r²SCAN predicts that monoclinic Co4MnPd (P2/m, #10) has a lattice parameter along the a axis of 4.389 angstrom, a lattice constant b of 2.641 angstrom, a lattice parameter c of 6.303 angstrom, a density of 9.033 g/cm³, a mean nearest-neighbor separation of 2.469 angstrom and a conventional unit cell angle β of 92.39 °.